First-principles data

Formula  Space group  System  Method  Magnetic moment [μB/atom]  measured
MnS<sub>2</sub>  P-3m1, No. 164  +1.2% biaxial strain in the (0001) plane  rev-vdW-DF2+SOC  0.95  -
CrIr<sub>5</sub>As  P4/mmm, No. 123  on the lattice of CrPt5As  r²SCAN  0.15  -
Ca<sub>2</sub>MnBiO<sub>6</sub>  C2/m, No. 12  -0.8% uniaxial strain along [010]  HSE06  0.36  -
Co2AuCu2In  P3m1  at 4 GPa  r²SCAN  0.46  -
LuVPO  Pmma, No. 51  -  HSEsol  0.00  -
MnRh  Pm-3m  spins parallel  HSE06  2.30  -
Ni  R-3m, No. 166  -  HSE12s  1.01  Ni (fcc, Fm-3m): saturation moment per atom = 0.6 μB
FePt<sub>3</sub>Cd<sub>2</sub>  P4/mmm, No. 123  on the lattice of FePt3Zn2  SOGGA  0.56  -
cubic Mn<sub>3</sub>Ga  Fm-3m, No. 225  at 1.5 GPa  HSE06  1.00  Mn3Ga (cubic D0_3, Fm-3m): saturation moment per atom = 0.133 μB (film, 300 K, on V-buffered MgO, possible atomic disorder)
YFe<sub>2</sub>  Fd-3m, No. 227  -  PBEsol+SOC  0.96  saturation moment per atom = 0.967 μB (0 K)
CuPtF6  P-31c  -  PBEsol  0.12  -
NbCo<sub>2</sub>Ge  Fm-3m, No. 225  -  SCAN  0.74  -